When Sr₄SiI₄ (C2/m, No. 12) is calculated with r2SCAN meta-GGA, the ρ_calc is 3.88 g/cm³, the energy relative to competing phases is 37 meV/atom and the cohesive energy is 3.36 eV atom⁻¹.

We ran r2SCAN+rVV10 on Cs₅InS₄ (I-4, No. 82) and found that its ρ_calc is 3.80 g/cm³, its energy relative to competing phases is 42 meV/atom and its cohesive energy is 3.15 eV atom⁻¹.

When Cs₂MoRe₂As₃ (Amm2, No. 38) is calculated with DFT (PBE), the ρ_calc is 7.06 g/cm³, the energy relative to competing phases is -45 meV/atom, the cohesive energy is 4.39 eV atom⁻¹ and the density of states at the Fermi level is 0.16 per eV per atom.

When potassium hexafluorotantalate (KTaF₆) (F-43m, No. 216) is calculated with r2SCAN+rVV10, the ρ_calc is 3.92 g/cm³, the energy relative to competing phases is 81 meV/atom and the cohesive energy is 5.27 eV atom⁻¹.

When RhCu2 (I4/mmm) is calculated with r2SCAN meta-GGA, the ρ_calc is 10.29 g/cm³, the energy relative to competing phases is 65 meV/atom, the cohesive energy is 4.35 eV atom⁻¹ and the density of states at the Fermi level is 0.80 per eV per atom.

We ran rev-vdW-DF2 on arsine (AsH₃) (R3, No. 146) and found that its ρ_calc is 1.92 g/cm³ and its energy relative to competing phases is 131 meV/atom. When AsH3 (phase not stated) is measured, the density is 1.96 g/cm³ (103 K).

We ran r2SCAN meta-GGA on TiCrC₂ (P6₃/mmc, No. 194) and found that its ρ_calc is 5.68 g/cm³, its cohesive energy is 6.28 eV atom⁻¹ and its density of states at the Fermi level is 0.08 per eV per atom.

When BiCrSe₃ (Pnma, No. 62) is calculated with r2SCAN+rVV10, the ρ_calc is 6.94 g/cm³, the energy relative to competing phases is -3 meV/atom and the cohesive energy is 3.52 eV atom⁻¹.